crystal, space group, system, functional, remark, result
CoNiSi4, "R-3m, no. 166", "(11-20) surface, 5.6 Å thin film", DFT-LDA, -, mean distance to the nearest neighbour 2.270 Å; distance between the film's outermost nuclei 3.800 Å; shortest distance between two atoms 2.249 Å
CuFeCl4, "C2/m, no. 12", -, rev-vdW-DF2, -, formation energy -0.78 eV/atom
B1 lithium fluoride, -, "substitutional cadmium impurity at the lithium site, on 1 of 16 sublattice sites", DFT (PBEsol), -, lattice constant a 4.145 Å; mean distance from the doped site to its 6 nearest neighbours 2.327 Å; change in volume per atom 11.12 %
KNaTe, "Pnma, no. 62", "(001) surface, 4.7 Å thin film", PBE+D4, -, ionization potential 3.22 eV
cubic BAs, F-43m, "(110) surface, 15.3 Å film", HSE06 hybrid DFT, -, electron affinity 4.48 eV
ZrSnSe4, -, "neutral vacant tin site in a sheet, 36-atom supercell, referenced to the pure elements", PET-MAD-S 1.6 (machine-learned potential), -, formation energy 3.16 eV
Fe2CoNi, "P4/mmm, no. 123", "(110) surface, 4.1 Å thin film", DFT (PBE), -, density of states within about 0.2 eV of the Fermi level 0.759 states/eV per atom; largest spin moment on one atom 2.927 μB
Al2NP, R3m, "(11-20) surface, 6.9 Å film", PBE+D3, doubtful: it includes the strain energy of another functional's geometry, surface energy 0.69 J/m2